First-principles data

Crystal	Space group	System	Method	Mean atomic volume [Å3/atom]
ZnIn6SiN8	P-42m	-	GFN1-xTB (tight binding)	16.5
CaZnO2	Cmcm	-	optB88-vdW	12.6
Ge2BiAsTe5	Cm	-	SG4	28.6
Ca2NI	P63/mmc	+2% biaxial strain in the (10-10) plane	PBEsol	22.7
AgCuBi2S2Te2	C2	-	optPBE-vdW	31.1
AlB2-type BaGa2	P6/mmm	-	MACE-MPA-0 (machine-learned potential)	29.2
MgBeO2	Pmc21	-	mBEEF	9.1
CdIn2GeSbAs3	Cm	+0.75% uniaxial strain along [010]	r²SCAN	28.5